| formula | space group | method | result | measured |
|---|---|---|---|---|
| HgBiOS | C2/m, #12 | r²SCAN+rVV10 | density 9.19 g/cm³; energy above competing phases 12 meV/atom; cohesive energy 3.05 eV/atom | - |
| Ba2LaSbO6 | R-3 | HSE06 | volume 16 Å³ per atom | - |
| Li₃Cs₃As₂ | R-3m, #166 | HSE06, on r²SCAN's cells | HSE06 gap's slope with pressure 216.1 meV per GPa | - |
| GaCu₂Te₂I | I-4m2, #119 | r²SCANh | volume 27 Å³ per atom | - |
| GaMnF₅ | C2/c, #15 | r²SCAN+U | largest atomic moment 4.20 μB; magnetisation 0.00 T; lead of parallel spins over the best other order -3 meV per magnetic atom | - |
| Zn₂TlLiO₄ | I-42m, #121 | r2SCAN | density 6.66 g/cm³; cohesive energy 3.68 eV/atom | - |
| V₆O₁₃ | Cm, #8 | r2SCAN | largest atomic moment 1.04 μB; magnetisation 0.21 T; size of the spin polarisation at Fermi level 100 %; lead of parallel spins over the best other order 9 meV per magnetic atom | - |
| RhLaB | P2₁3, #198 | r2SCAN | energy of formation -0.6 eV per atom | - |
| monoclinic YLiO₂ | - | r2SCAN | density 4.09 g/cm³; energy above competing phases 15 meV/atom; cohesive energy 6.00 eV/atom | YLiO2 (phase not stated): density = 4.12 g/cm³ |
| BeHf | Pm-3m, #221 | r2SCAN | bulk modulus 126 GPa | - |
| Zn₃SiSb₂Te₂ | P-4m2, #115 | r²SCANh | theoretical band gap 0.8 eV | - |
| Ta₄Sr₅O₁₅ | P-3c1, #165 | HSE06 | energy of formation -3.1 eV per atom | - |
| Mn3Ir4 | Immm | r2SCAN | density 16.18 g/cm³; energy above competing phases 35 meV/atom; cohesive energy 5.83 eV/atom; states at Fermi level 0.61 per eV per atom | - |
| SnCs₂Se₃ | C2/m, #12 | HSE06 | theoretical band gap 2.8 eV | - |
| Pt₄Cr₅Ge | P4/m, #83 | PBE | largest atomic moment 2.77 μB; magnetisation 0.00 T; size of the spin polarisation at Fermi level 0.0 % | - |
| Tl₄NaTe₂I | I4/mcm, #140 | r²SCAN+rVV10 | net moment 0.0 μB per atom | - |